{"compound": "rock-salt InP", "measured": "InP (F-43m): shear modulus 34 GPa; InP (zincblende, F-43m): Young's modulus 92 GPa (single crystal, 300 K, any direction within (111) plane, derived from measured elastic constants, ultrasound velocity)", "method": "DFT (r2SCAN)", "G [GPa]": 42.2, "elastic modulus (E) [GPa]": 109}
{"compound": "Ni3Sn-type La3Al", "method": "DFT (r2SCAN)", "magnetic moment [μB per atom]": 0.00}